Computed values

Cl-covered Si<sub>0.5</sub>Ge<sub>0.5</sub>(100)(2×1) (two Cl per dimer, one on each atom), one impact of a neutral 50 eV Ar atom, incident at 75° from the normal, on a line that passes 1.85 Å from Cl 1.9 Å above the top and 1.08 Å from Cl 2.0 Å above the top, slab at 0 K by r2SCAN molecular dynamics (remark: not checked against measurements; one trajectory, not a mean) → exit angle of the reflected Ar (from the normal) 75 degrees, scattering angle of the reflected Ar (from its incident direction) 34 degrees